{"compound": "MgFeBi2O6", "space_group": "R3, no. 146", "system": "Sn replacing Bi (site 2 of 2), site fraction 1/8", "method": "hybrid DFT (HSE06)", "N(E) within ~0.4 eV of EF [states/eV per atom]": 0.003, "cell spin magnetic moment [μ_B]": 17, "largest on-site spin moment [μ_B]": 4.137}
{"compound": "SrMgAg2Zn2", "space_group": "P-3m1", "method": "BEEF-vdW", "remark": "doubtful: it includes the strain energy of another functional's geometry", "heat of formation [eV/atom]": -0.22}